First-principles data

Q: What does r2SCAN+SOC give for LaCu₂ [I4₁/amd, #141] (remark: doubtful: it includes the strain energy of another functional's geometry)?
A: The formation energy is -0.19 eV/atom.

Task: estimate the SevenNet-0 (machine-learned potential) result for MgRh₂Zn₃ [P2₁/m, #11].
Answer: formation energy -0.45 eV/atom